Calculations on cubic ordered Mg0.5Cd0.5Ga2O4 (F-43m) (uniaxial [110] strain of -1%) with GGA-PBEsol yield a CBM effective mass of 0.24 m_0. Calculations on spinel nickel germanate with r²SCAN (remark: doubtful) yield a CBM effective mass of 0.95 m_0. Calculations on trigonal KAuBr2 (P-3m1) with LAK yield a CBM effective mass of 0.33 m_0. With r²SCAN, we obtain for tetragonal La2ScAlO6 (I4/m) a CBM effective mass of 0.67 m_0. With LAK, we obtain for Ba2YNbO6 (Fm-3m) (+2% biaxial strain in the (111) plane, other dimensions held) (remark: doubtful: the result may have an error that comes from the set-up or the analysis) a CBM effective mass of 0.81 m_0. With GGA-PBEsol, we obtain for Sn2Ge2SeTe3 (Cm) (remark: doubtful: the gap is so narrow that the bands may be inverted) a CBM effective mass of 0.35 m_0. With GGA-PBEsol, we obtain for orthorhombic In2AlAs3 (C2221) a CBM effective mass of 0.03 m_0. With DFT-LDA, we obtain for β-Pb3P2O8 (R-3m) (+3% biaxial strain in the (11-20) plane) a CBM effective mass of 0.52 m_0. Calculations on trigonal AlB3N4 (P3m1) (ε_biax = +1% in the (11-20) plane) with GGA-PBE yield a CBM effective mass of 0.77 m_0. Calculations on wurtzite BAs (P63mc) with GFN1-xTB (tight binding) yield a CBM effective mass of 0.51 m_0. With rev-vdW-DF2, we obtain for SiO2 (P6222) a CBM effective mass of 0.53 m_0. When SiO2 (amorphous) is measured, the electron mass is 0.5 m_e (film, tunnelling effective mass, thermally grown thin oxide, Fowler-Nordheim tunnelling). With GGA-PBEsol, we obtain for monoclinic Ce3ZrO8 (C2/c) (ε_biax = +3.6% in the (010) plane) (remark: doubtful) a CBM effective mass of 8.82 m_0.